Task: estimate the DFT-r2SCAN result for the (011) surface of LiCaN (space group Pnma) (against: water).
Answer: semilocal IP 2.62 eV and semilocal electron affinity χ = E_vac − EC 0.71 eV

Task: estimate the DFT-r2SCAN result for the (0001) surface of ilmenite NaBiO3 (space group R-3) (against: water).
Answer: semilocal IP 6.09 eV and semilocal electron affinity χ = E_vac − EC 4.37 eV